DFT results

compound; symmetry; method; remark; result
CuAu-ordered CuGaS2; P-4m2; DFT-PBEsol; -; "elastic stiffness coefficient c13 72.66 GPa; elastic stiffness coefficient c33 119.6 GPa; elastic stiffness coefficient c44 51.70 GPa; isotropic Poisson ratio (VRH) 0.315; polycrystalline longitudinal sound velocity 5.549 km/s; polycrystalline transverse sound velocity 2.885 km/s"
ScZnGaAl; Pmmm; r2SCAN+SOC; -; formation enthalpy -0.49 eV atom⁻¹
Hf3Ru2Cu; P4/mmm; DFT-PBEsol; -; "elastic stiffness coefficient c33 264.0 GPa; elastic stiffness coefficient c44 79.21 GPa; isotropic Poisson ratio (VRH) 0.306; polycrystalline longitudinal sound velocity 4.651 km/s; polycrystalline transverse sound velocity 2.460 km/s; Debye temperature derived from elastic moduli 321.6 K"
ZrSn6; Fm-3m; MACE-MPA-0 (machine-learned potential); without LO-TO splitting; highest-frequency Γ mode without LO–TO splitting 151 cm-1
SrCO3; C2/m; DFT-PBEsol; -; ΔE relative to R3m 6.01 meV/atom
PtTeCl2; P-1; rVV10; doubtful; mh* (harmonic average over directions) 1.279 m_e
VTa2N3; R32; DFT-r2SCAN; -; D(E) averaged from about 0.2 eV below to about 0.2 eV above EF 0.042 states/eV per atom
In5PAsSb3; R3m; PET-OMat-S (machine-learned potential); -; volume per atom 33.1 A^3/atom